Computed values

Compound, Symmetry, Case, Theory, Computed band gap [eV], lab value
monoclinic yttrium gallium aluminum nitride (YGaAlN3), "Cm, no. 8", +4.5% [001]/[100] shear strain, HSE06@PBE, 3.55, -
wurtzite gallium nitride, -, -, HSE06@PBE, 2.92, "band gap = 3.45 eV (298 K, direct)"
orthorhombic indium scandium nitride (In5ScN6), "Pmm2, no. 25", -, B3LYP, 1.47, -
RhZr, Pm-3m, -, r2SCAN+rVV10, 0.00, "RhZr (phase not stated): band gap = 0 eV (a metal, no gap)"
TiSnS2Se2, -, nanosheet, HSE03, 0.00, -
chalcopyrite CuGaSe2, I-42d, -, DFT (r2SCAN), 0.57, "band gap = 1.68 eV (chalcopyrite, 300 K)"
trigonal intermetallic TiCoNi2Al2, "P3m1, no. 156", +3% (0001) biaxial strain, DFT-PBE, 0.00, -
monoclinic sodium bismuth oxide (NaBiO2), "C2/m, no. 12", -, HSE06@PBE, 2.52, -